According to B3LYP-D4/C-PCM, the earliest intermediate in the H2O2 oxidation, in water, of the In-P linkage of the InP cluster model In(OH)2(H2O)-PH2 (no further explicit waters, etchant at 1 mol/L, multistep oxidation; at this point: with the bond whole and no new group other than water on the metal) has an In–P_LG distance (LG: leaving group) of 2.607 Å.